First-principles data

With r2SCAN, we obtain for a Zn atom (neighbours O at 1.90, 1.94 and 2.23 Å; H at 1.60 Å; nearest metal Zn at 2.84 Å; 1.6 Å from the defect) at interstitial H (charge -1; as H on metal; nearest metals Zn at 1.6 Å, Zn at 2.0 Å, Zn at 2.6 Å, Ga at 3.1 Å and Ga at 3.2 Å) in a-InGaZnO4 at a low density of 5.53 g/cm³ (remark: such values missed their lab check; a learned potential made the glass; usually not the lowest form at this charge) a quadrupole coupling C_Q of ⁶⁷Zn of 37.4 MHz and a field-gradient asymmetry η of 0.46.